O dangling bond (backed by two Al) with F in place of the O near the interface of amorphous Al2O3 on monolayer WSe2, 1.5 Å into the a-Al2O3 from interface 1; HISS (remark: one site in one model; not checked against measurements); passivation reaction energy (negative if exothermic) exchanging atoms with F2 molecules and O2 molecules (Fermi level at mid-gap of monolayer WSe2): -2.43 eV
O dangling bond (backed by two Hf) with F in place of the O near the interface of amorphous HfO2 on monolayer MoS2, 1.2 Å into the a-HfO2 from interface 1; HISS (remark: one site in one model; not checked against measurements); passivation reaction energy (negative if exothermic) exchanging atoms with F2 molecules and O2 molecules (Fermi level at mid-gap of monolayer MoS2): -3.23 eV